Computed values

When H in an interstitial position paired with Sc at the Hf position (H_i–Sc_Hf) in ordered Hf0.5Zr0.5O2 (space group Pc) (polar orthorhombic phase, Hf and Zr in alternate (001) planes, charge -1, spin 1/2, about C1 symmetry, nucleus: Zr with 7 O at 2.04 to 2.29 Å, 3.55 Å from the atom with the most spin) is calculated with HSE06 hybrid DFT (remark: hardly checked against measurements for such a metal; this charge is never the stable one; much of the isotropic part may be the PAW potential's error; the isotropic part is numerically unsure by about 3 MHz; the orbital term is left out, and may be large; the isotropic part lacks core polarization), the ⁹¹Zr principal hyperfine coupling constant of smallest magnitude is -9.28 MHz, the ⁹¹Zr hyperfine interaction tensor eigenvalue of second-largest magnitude is -10.5 MHz and the zirconium-91 principal hyperfine coupling (largest in magnitude) is -11.7 MHz.
When W on Zr's site in monoclinic ZrO2 (space group P21/c) (charge 0, spin 1, about C1 symmetry, nucleus: Zr with 7 O at 2.06 to 2.26 Å, 3.45 Å from the atom with the most spin) is calculated with HSE06 hybrid DFT (remark: hardly checked against measurements for such a metal; the isotropic part is numerically unsure by about 3 MHz; the isotropic part lacks core polarization), the ⁹¹Zr principal hyperfine coupling constant of smallest magnitude is -4.62 MHz, the ⁹¹Zr hyperfine interaction tensor eigenvalue of second-largest magnitude is -5.22 MHz and the zirconium-91 principal hyperfine coupling (largest in magnitude) is -6.00 MHz.